{"compound": "bare TiN(100)", "system": "Mo(CO)6 adsorbed on a full inhibitor layer of 1,3-dimethylimidazol-2-ylidene (bound by IMe → C5H7N2* + ½ H2; 3.4 per nm²), less one molecule per cell,, 1.78 nm² cell", "method": "rev-vdW-DF2//r²SCAN+rVV10", "remark": "not checked against measurements", "molecular adsorption energy, E(surface + molecule) − E(surface) − E(molecule) [eV]": -0.74}
{"compound": "bare W(110)", "system": "(cyclopentadienyl)tris(dimethylamido)hafnium adsorbed on a full inhibitor layer of aniline (bound by aniline → C6H6N* + ½ H2; 2.7 per nm²), less one molecule per cell,, 1.48 nm² cell", "method": "optB88-vdW//r²SCAN+rVV10", "remark": "not checked against measurements; its electronic state is in doubt", "molecular adsorption energy, E(surface + molecule) − E(surface) − E(molecule) [eV]": -1.27}
{"compound": "amorphous SiO2 surface with an OH density of 4.1 nm⁻²", "system": "tricarbonyl(trimethylenemethane)ruthenium adsorbed on a full inhibitor layer of (dimethylamino)dimethyl(octyl)silane (bound by SiMe2(nOct)(NMe2) + H* → SiC10H23* + C2H7N; 2.8 per nm²), less one molecule per cell,, in-plane cell area 1.45 nm²", "method": "HSE06-D3(BJ)//r²SCAN+rVV10", "remark": "not checked against measurements; one patch of a glass that a learned potential made; the reference layer relaxed to a lower form; the slab has a lower form", "molecular adsorption energy, E(surface + molecule) − E(surface) − E(molecule) [eV]": -0.66}
{"compound": "clean TiSi2(001) with the C54 structure", "system": "H2 adsorbed on a full inhibitor layer of aniline (bound by aniline → C6H6N* + H*; 4.5 per nm²), in-plane cell area 1.57 nm²", "method": "RPBE//r²SCAN+rVV10", "remark": "r2SCAN+rVV10 missed its lab check on layers' densities and losses; the slab has a lower form", "molecular adsorption energy, E(surface + molecule) − E(surface) − E(molecule) [eV]": 0.18}
{"compound": "amorphous MoO3 with 4.1 OH per nm² (a model of molybdenum's native oxide)", "system": "bis(ethylcyclopentadienyl)ruthenium adsorbed on a full inhibitor layer of pyridine (bound by pyridine → C5H4N* + H*; 2.0 per nm²), less one molecule per cell,, 1.46 nm² cell", "method": "r²SCAN+rVV10", "remark": "not checked against measurements; one patch of a glass that a learned potential made", "molecular adsorption energy, E(surface + molecule) − E(surface) − E(molecule) [eV]": -0.98}
{"compound": "clean (0001) surface of ruthenium", "system": "tricarbonyl(trimethylenemethane)ruthenium adsorbed on a full inhibitor layer of diethyl disulfide (bound by Et2S2 → 2 C2H5S*; 2.5 per nm²), less one molecule per cell,, in-plane cell area 1.57 nm²", "method": "optB88-vdW//r²SCAN+rVV10", "remark": "not checked against measurements", "molecular adsorption energy, E(surface + molecule) − E(surface) − E(molecule) [eV]": -1.41}
{"compound": "clean (110) surface of copper", "system": "MoO2Cl2 adsorbed on a full inhibitor layer of (dimethylamino)trimethylsilane (bound by SiMe3(NMe2) → SiC5H14N* + ½ H2; 1.9 per nm²), less one molecule per cell,, in-plane cell area 1.08 nm²", "method": "r²SCAN+rVV10", "remark": "not checked against measurements", "molecular adsorption energy, E(surface + molecule) − E(surface) − E(molecule) [eV]": -2.77}
{"compound": "bare Mo(110)", "system": "H2 adsorbed on a full inhibitor layer of N,N-dimethylaniline (bound by PhNMe2 → C8H10N* + ½ H2; 2.0 per nm²), 1.54 nm² cell", "method": "r²SCAN+rVV10", "remark": "this method missed its lab check on layers' densities and losses", "molecular adsorption energy, E(surface + molecule) − E(surface) − E(molecule) [eV]": -0.06}